Formula	Space group	Functional	Net magnetic moment [μB/atom]
rhombohedral Cl2F6Fe	R-3, rhombohedral	r2SCAN+D3(BJ)	0.2